Simulation summary

According to r2SCAN, NaLi2Ag2 (P4/mmm) has a current spin polarization (I_maj − I_min)/(I_maj + I_min) of 0.00 %, a minimum plasma energy ħω_p over all directions of 4.76 eV, a highest Drude plasma frequency along any direction of 7.47 eV, a ρλ figure of merit of 14.9 10⁻¹⁶ Ω m², a (ρλ)_min (best transport axis) of 9.8 10⁻¹⁶ Ω m² and a ρ × λ (worst-case axis) of 20.1 10⁻¹⁶ Ω m².

At the r2SCAN level, SrPtZn (Pnma) shows a current spin polarization (I_maj − I_min)/(I_maj + I_min) of 0.00 %, a minimum plasma energy ħω_p over all directions of 3.76 eV, a highest Drude plasma frequency along any direction of 4.58 eV, a ρλ figure of merit of 20.7 10⁻¹⁶ Ω m², a (ρλ)_min (best transport axis) of 16.9 10⁻¹⁶ Ω m² and a ρ × λ (worst-case axis) of 24.3 10⁻¹⁶ Ω m².

According to r2SCAN, Zr4Ni3Rh (Pmm2) has a current spin polarization (I_maj − I_min)/(I_maj + I_min) of 0.00 %, a minimum plasma energy ħω_p over all directions of 3.04 eV, a highest Drude plasma frequency along any direction of 3.53 eV, a ρλ figure of merit of 15.7 10⁻¹⁶ Ω m², a (ρλ)_min (best transport axis) of 13.8 10⁻¹⁶ Ω m² and a ρ × λ (worst-case axis) of 18.1 10⁻¹⁶ Ω m².

According to r2SCAN+rVV10, SrBi2 (Cmcm) has a current spin polarization (I_maj − I_min)/(I_maj + I_min) of 0.00 %, a √⟨v_F²⟩ of 9.18 10⁵ m/s, a minimum plasma energy ħω_p over all directions of 1.50 eV, a ρλ figure of merit of 26.0 10⁻¹⁶ Ω m², a (ρλ)_min (best transport axis) of 18.4 10⁻¹⁶ Ω m² and a ρ × λ (worst-case axis) of 114.6 10⁻¹⁶ Ω m².

At the r2SCAN+rVV10 level, Li4CdIn3 (Im-3m) shows a current spin polarization (I_maj − I_min)/(I_maj + I_min) of 0.00 %, a √⟨v_F²⟩ of 11.99 10⁵ m/s, a minimum plasma energy ħω_p over all directions of 7.39 eV, a ρλ figure of merit of 11.1 10⁻¹⁶ Ω m², a (ρλ)_min (best transport axis) of 11.1 10⁻¹⁶ Ω m² and a ρ × λ (worst-case axis) of 11.1 10⁻¹⁶ Ω m².

According to r2SCAN, Ti2AlC MAX phase (P63/mmc) has a current spin polarization (I_maj − I_min)/(I_maj + I_min) of 0.00 %, a minimum plasma energy ħω_p over all directions of 2.23 eV, a highest Drude plasma frequency along any direction of 4.57 eV, a ρλ figure of merit of 16.7 10⁻¹⁶ Ω m², a (ρλ)_min (best transport axis) of 12.4 10⁻¹⁶ Ω m² and a ρ × λ (worst-case axis) of 53.4 10⁻¹⁶ Ω m².

According to r2SCAN, Sc3HfO4 (Cmmm) has a current spin polarization (I_maj − I_min)/(I_maj + I_min) of 0.00 %, a minimum plasma energy ħω_p over all directions of 5.13 eV, a highest Drude plasma frequency along any direction of 6.27 eV, a ρλ figure of merit of 9.6 10⁻¹⁶ Ω m², a (ρλ)_min (best transport axis) of 8.6 10⁻¹⁶ Ω m² and a ρ × λ (worst-case axis) of 11.2 10⁻¹⁶ Ω m².

According to r2SCAN, Pd4Cu5Sb (P-1) has a current spin polarization (I_maj − I_min)/(I_maj + I_min) of 0.00 %, a minimum plasma energy ħω_p over all directions of 3.87 eV, a highest Drude plasma frequency along any direction of 5.99 eV, a ρλ figure of merit of 14.5 10⁻¹⁶ Ω m², a (ρλ)_min (best transport axis) of 10.0 10⁻¹⁶ Ω m² and a ρ × λ (worst-case axis) of 20.6 10⁻¹⁶ Ω m².

At the r2SCAN+rVV10 level, MgSb2 (Immm) shows a current spin polarization (I_maj − I_min)/(I_maj + I_min) of 0.00 %, a √⟨v_F²⟩ of 8.67 10⁵ m/s, a minimum plasma energy ħω_p over all directions of 4.84 eV, a ρλ figure of merit of 16.3 10⁻¹⁶ Ω m², a (ρλ)_min (best transport axis) of 12.6 10⁻¹⁶ Ω m² and a ρ × λ (worst-case axis) of 19.5 10⁻¹⁶ Ω m².

At the r2SCAN level, ZrMoAl (Amm2) shows a current spin polarization (I_maj − I_min)/(I_maj + I_min) of 0.00 %, a minimum plasma energy ħω_p over all directions of 2.20 eV, a highest Drude plasma frequency along any direction of 2.35 eV, a ρλ figure of merit of 21.1 10⁻¹⁶ Ω m², a (ρλ)_min (best transport axis) of 20.3 10⁻¹⁶ Ω m² and a ρ × λ (worst-case axis) of 21.7 10⁻¹⁶ Ω m².

According to r2SCAN, Ir3Au2 (R-3m) has a current spin polarization (I_maj − I_min)/(I_maj + I_min) of 9 %, a minimum plasma energy ħω_p over all directions of 5.43 eV, a highest Drude plasma frequency along any direction of 6.76 eV, a ρλ figure of merit of 7.3 10⁻¹⁶ Ω m², a (ρλ)_min (best transport axis) of 6.6 10⁻¹⁶ Ω m² and a ρ × λ (worst-case axis) of 9.1 10⁻¹⁶ Ω m².

At the r2SCAN level, Ni3Cu4 (I4/mmm) shows a current spin polarization (I_maj − I_min)/(I_maj + I_min) of 37 %, a minimum plasma energy ħω_p over all directions of 5.76 eV, a highest Drude plasma frequency along any direction of 6.24 eV, a ρλ figure of merit of 7.8 10⁻¹⁶ Ω m², a (ρλ)_min (best transport axis) of 7.0 10⁻¹⁶ Ω m² and a ρ × λ (worst-case axis) of 10.1 10⁻¹⁶ Ω m².

At the r2SCAN+rVV10 level, rhombohedral molybdenum diboride shows a current spin polarization (I_maj − I_min)/(I_maj + I_min) of 0.00 %, a √⟨v_F²⟩ of 6.80 10⁵ m/s, a minimum plasma energy ħω_p over all directions of 5.57 eV, a ρλ figure of merit of 8.9 10⁻¹⁶ Ω m², a (ρλ)_min (best transport axis) of 6.9 10⁻¹⁶ Ω m² and a ρ × λ (worst-case axis) of 10.4 10⁻¹⁶ Ω m².

At the r2SCAN+rVV10 level, NaPb4S5 (Immm) shows a current spin polarization (I_maj − I_min)/(I_maj + I_min) of 0.00 %, a √⟨v_F²⟩ of 4.02 10⁵ m/s, a minimum plasma energy ħω_p over all directions of 1.58 eV, a ρλ figure of merit of 35.2 10⁻¹⁶ Ω m², a (ρλ)_min (best transport axis) of 18.3 10⁻¹⁶ Ω m² and a ρ × λ (worst-case axis) of 75.3 10⁻¹⁶ Ω m².

At the r2SCAN level, Ta3Te2 (I4/mmm) shows a current spin polarization (I_maj − I_min)/(I_maj + I_min) of 0.00 %, a minimum plasma energy ħω_p over all directions of 1.47 eV, a highest Drude plasma frequency along any direction of 5.03 eV, a ρλ figure of merit of 17.4 10⁻¹⁶ Ω m², a (ρλ)_min (best transport axis) of 12.3 10⁻¹⁶ Ω m² and a ρ × λ (worst-case axis) of 99.3 10⁻¹⁶ Ω m².

According to r2SCAN+rVV10, B1 tin carbide has a current spin polarization (I_maj − I_min)/(I_maj + I_min) of 0.00 %, a √⟨v_F²⟩ of 7.01 10⁵ m/s, a minimum plasma energy ħω_p over all directions of 6.53 eV, a ρλ figure of merit of 9.4 10⁻¹⁶ Ω m², a (ρλ)_min (best transport axis) of 9.4 10⁻¹⁶ Ω m² and a ρ × λ (worst-case axis) of 9.4 10⁻¹⁶ Ω m².